interstitial H in a-InGaZnO4 cooled at a rate of 270 K ps⁻¹ (168-atom sample no. 6) was studied in r2SCAN (remark: a learned potential made the glass; not checked against measurements), where its ⟨E⟩ over all O sites minus E of the most stable configuration found, charge state +1 equals 0.87 eV and its spread (standard deviation) of the site energies over all O sites, charge state +1 equals 0.33 eV.
V_O in amorphous In-Ga-O (In:Ga = 1:2 at. ratio) (180-atom sample no. 4) was studied in r2SCAN (remark: a learned potential made the glass; not checked against measurements), where its ⟨E⟩ over all locally relaxed O sites minus E of the most stable configuration found, charge state +2 equals 1.51 eV and its spread (standard deviation) of the site energies over all O sites in charge state +2, each locally relaxed equals 0.74 eV.